Calculated properties

We ran r²SCAN+rVV10 on sulfuryl fluoride (SO$_{2}$F$_{2}$) (space group P4$_{1}$2$_{1}$2) and found that its computed band-gap energy is 6.96 eV.